Calculated properties

Ir₃In [Pm3̄m, cubic] by SG4 => K0 285 GPa
Ti₃Cu₄ [I4/mmm, tetragonal], -2% biaxial strain in the (001) plane by PBEsol => minimum optical phonon frequency ω_min at the Γ point (imaginary modes negative) 118.1 cm^-1
TaNbRu6 [P4/mmm] by PET-OMAD-S (machine-learned potential) => K0 280 GPa
Sr₃TaVO₈ [R3m, rhombohedral] by r²SCAN => ρ_calc 5.329 g/cm^3, avg. NN distance rNN 1.935 Å, cell length a 5.786 Å, lattice parameter c 20.08 Å, average Ta-site bond length (4 nearest neighbors) 1.838 Å